DFT results

| crystal | space group | method | ω_p [eV] | rms electron group velocity at E_F [×10⁵ m/s] | electrical resistivity times electron MFP [×10⁻¹⁶ Ω m²] | minimum plasma frequency [eV] | ω_p,max [eV] | ρλ along the most favorable axis [×10⁻¹⁶ Ω m²] |
|---|---|---|---|---|---|---|---|---|
| CaCuAl3 | I4mm | r2SCAN | 5.90 | 8.58 | 12.4 | 5.86 | 5.96 | 12.4 |
| IrCuIn4 | #140 | r2SCAN | 4.81 | 6.24 | 14.2 | 4.24 | 5.07 | 13.1 |
| TaTe4 | #124 | r2SCAN+rVV10 | 2.43 | 4.83 | 41.7 | 2.01 | 3.09 | 22.9 |
| Ti2CuSi2 | #12 | r2SCAN | 2.99 | 3.10 | 17.9 | 2.71 | 3.33 | 15.1 |
| La2MnAl3 | #166 | r2SCAN | 3.75 | 4.72 | 17.9 | 3.68 | 3.78 | 17.6 |
| TiSeS | P21/m | r2SCAN+rVV10 | 0.93 | 3.00 | 199 | 0.35 | 1.18 | 142 |
| La4AsN2 | Cmcm | r2SCAN | 2.38 | 3.22 | 29.6 | 1.63 | 3.12 | 18.6 |
| Sr4InP | #123 | r2SCAN | 1.61 | 2.90 | 61.3 | 1.50 | 1.82 | 61.2 |